Computed values

Y6GaAs2Se3 (C2/m, No. 12) by r²SCAN → C44 75.2 GPa, C55 43.9 GPa, C66 38.7 GPa, C15 14.8 GPa, C25 -8.8 GPa, C35 -5.8 GPa